## HgCd2Zn3Te6 [P3m1]
PET-OMat-S (machine-learned potential) results
mean atomic volume: 33 Å^3/atom